DFT results

| Formula | Space group | Method | Result |
|---|---|---|---|
| Co1 Li1 Na1 O4 Ti1 | Cm, no. 8 | PBE | ρ 4.101 g cm⁻³; mean NN distance 2.044 Å; unit cell dimension a 10.39 Å; unit-cell parameter b 2.969 Å; unit-cell edge length c 5.306 Å; β (conventional cell) 96.98 degrees |
| O8 Sn1 V3 | Immm, no. 71 | PBE | ρ 5.189 g cm⁻³; mean NN distance 1.948 Å; unit cell dimension a 5.975 Å; unit-cell parameter b 6.510 Å; unit-cell edge length c 6.574 Å; average distance d_avg from V to the 6 nearest atoms 1.946 Å |